Formula & Symmetry & Case & Functional & Remark & κ_lat at room temperature with the defect modeled as a pure force-constant perturbation [W m⁻¹ K⁻¹] \\
\hline
4H-SiC & P6_3mc & vanadium on the Si site, 4H polytype, quasi-cubic (k) Si site, charge -1, 2 unpaired electrons, no free-carrier scattering, 1e20 defects/cm³, averaged over directions & HSE06 (partly with r²SCAN force constants) + T-matrix and Boltzmann transport & the same calculation in r2SCAN missed its lab check on dopants that give free carriers; the defect's scattering is probably a little low; leaves out scattering by the defect's spin or reorientation; from a small supercell, whose images affect the defect strongly & 294 \\